We ran MGGAC on SeO2 (space group P212121) (+1.2% shear strain between [100] and [001]) and found that its hole eff. mass (directional harmonic avg.) is 5.942 m_0. When MgHCl (space group No. 194) (under biaxial strain of +0.75% in the (11-20) plane) is calculated with DFT (r2SCAN), the hole eff. mass (directional harmonic avg.) is 0.862 m_0, the strain energy per atom is 0.325 meV per atom and the mean in-plane stress (negative in compression) is 0.411 GPa. We ran AK13 on ScAl₃N₄ (space group No. 160) (under biaxial strain of -2.25% in the (11-20) plane) (remark: doubtful) and found that its hole eff. mass (directional harmonic avg.) is 3.483 m_0. We ran HSE06+D3(BJ) on C14H16Cl2N2O6 (space group P-1) (+1.2% biaxial strain in the (100) plane) (remark: doubtful) and found that its hole eff. mass (directional harmonic avg.) is 4.276 m_0. When brookite TiO2 (space group Pbca) (+3.6% shear strain between [001] and [100]) is calculated with DFT-PBEsol, the hole eff. mass (directional harmonic avg.) is 1.472 m_0, the strain energy per atom is 4.495 meV per atom and the τ is 3.748 GPa. Experiment gives unstrained TiO2 (anatase, I41/amd) a hole mass of 0.8 m_e. We ran optB88-vdW on C₆H₉BrN₂Se₂ (space group No. 15) (lattice fixed to that of C₆H₉BrN₂S₂) (remark: doubtful) and found that its hole eff. mass (directional harmonic avg.) is 2.946 m_0. When Ac₂O₃ (space group No. 164) (under biaxial strain of -1% in the (0001) plane) is calculated with OFR2 (remark: doubtful), the hole eff. mass (directional harmonic avg.) is 1.215 m_0. When Sn₃Cd₂S₅ (space group No. 160) is calculated with EV93, the hole eff. mass (directional harmonic avg.) is 0.882 m_0.